First-principles data

Q: What does PBEsol+D3(BJ) give for C2H12Ga2N2 (space group P21/c)?
A: The computed band-gap energy is 4.75 eV.

Task: estimate the r2SCAN50+SOC result for C3I3N3 (space group R-3c).
Answer: computed band-gap energy 6.03 eV